First-principles data

Formula	Space group	Case	Theory	Remark	Result
Bi2YInO6	Pc	-1.2% biaxial strain in the (001) plane	r2SCAN meta-GGA	-	unit-cell parameter a 5.633 Å; unit-cell parameter b 6.015 Å; unit-cell parameter c 10.25 Å; D_calc 8.128 g/cc; average nearest-neighbor distance ⟨dNN⟩ 2.179 Å; shortest In–neighbor distance in the first coordination shell 2.140 Å
GaBN2	P3m1	-1% biaxial strain in the (0001) plane	HSE06 hybrid DFT	-	computed direct gap Eg,dir 4.708 eV; harmonic mean of the directional hole effective masses 0.699 m0
AlNi2Cu5	C2/m	-	DFT (PBEsol)	-	cell volume per atom 11.3 Å3/atom
Mo2NbW5	Cmmm	-	DFT (PBEsol)	-	density of states within about 0.4 eV of the Fermi energy 0.483 states/eV per atom; Hill-averaged shear modulus GH 144.6 GPa; VRH-averaged elastic modulus E 372.9 GPa; VRH Poisson's ratio 0.289; vL (polycrystal) 5.552 km/s; aggregate shear-wave velocity VS 3.023 km/s
V4Co5P5	I-4	-	DFT (PBEsol)	-	electron band mass 0.86 m0
TiFe5	F-43m	-	HSE06 hybrid DFT	doubtful: it includes the strain energy of another functional's geometry	formation energy per atom -0.09 eV per atom
CdZr3C2	P63/mmc	-	DFT (PBEsol)	-	formation energy per atom -0.74 eV per atom
ZnInPTe	R3m	-	PET-OMAD-S (machine-learned potential)	-	bulk modulus B 56 GPa